Calculated properties

At the HSE06 level, the (100) surface of In2Ga2BAs5 (I-4m2) (7.9 Å film) shows a theoretical energy band gap of 0.7 eV.
At the r2SCAN level, ScRhPtSn (I-4m2) shows a cell volume per atom of 17 A^3/atom.
According to HISS, the (001) facet of monoclinic Br$_4$I$_2$K$_2$Te (C2/m, #12) (6.4 Å film) has a theoretical lowest direct bandgap of 3.050 eV.
At the PBEsol level, a (100) slab of In$_8$Se (about 11 Å thick, with Ga for the outermost In) shows a theoretical energy band gap of 0.0 eV.
At the WC level, a (11$\bar{2}$0) slab of CdInPSe (about 8 Å thick (on the ordered crystal's own axes), with As for the outermost P) shows an electron affinity χ of 4.0 eV.
According to HSE06, the (10$\bar{1}$0) facet of hexagonal AlTi$_2$ (P$\bar{6}$2m, #189) (13.0 Å film) has a theoretical energy band gap of 0.0 eV.
At the rev-vdW-DF2 level, P substituting for Se (next to 4 Hg) in MgHg3Se2Te2 (Pmm2) (1 in 8) shows a theoretical energy gap between occupied and unoccupied states of 0.000 eV.
According to MS-PBEl, Ga incorporated on the Al sublattice (site 4 of 5) in trigonal Al$_5$NiPt$_3$ (P3m1, #156) (1 in 20) has a density of states within about 0.4 eV of the Fermi energy of 0.522 states/eV per atom.